{"compound": "orthorhombic CaIrB", "space_group": "Cmce", "method": "PBE", "V/N [Å³/atom]": 18.2}
{"compound": "WSBr4", "space_group": "I4", "method": "r²SCAN+D4", "formation energy per atom [eV/atom]": -0.57}
{"compound": "monoclinic Na2Ir(HF2)F4", "space_group": "C2/m", "method": "r²SCAN", "formation energy per atom [eV/atom]": -2.13}
{"compound": "orthorhombic GaRhO3", "space_group": "Pna2_1", "method": "r²SCAN", "calculated E_gap [eV]": 1.72}